First-principles data

Formula; Case; Theory; Remark; Mean harmonic wavenumber weighted by IR intensity [1/cm]; ν̃_harm with H replaced by ²H [1/cm]
Si(001)-(2×1) slab with the remaining surface sites passivated by hydrogen; band of the antisymmetric deformation of GeH3 bonded to Ge (4 modes per cell) at the reacting site after the step Ge2H6(g) → GeH3* + GeH3* (at the two atoms of one dimer (bare Ge and bare Ge)), slab model with a cell area of 2.4 nm²; r2SCAN+rVV10; the product may have lower forms; 875; 622